Simulation summary

AuClS₂ (C222₁, No. 20), -1% uniaxial strain parallel to [100] by HSE06+D3 => V/N 25.1 Å^3/atom
ZnSnSCl2 (Cmcm), -1.6% uniaxial strain along [001] by rev-vdW-DF2 => V/N 22.4 Å^3/atom
Cd₄MgSe₅ (I4̄, No. 82) by DFT-PBEsol => V/N 27.8 Å^3/atom
Ta₂W₅ (R3̄m, No. 166) by DFT-r2SCAN => V/N 16.4 Å^3/atom